Q: What does DFT-PBEsol give for NaAlTe2 (space group C2)?
A: The mean electron mass is 0.89 electron masses.

Task: estimate the DFT-HSE06 result for LaCuO2 (space group Pmma).
Answer: mean electron mass 0.58 electron masses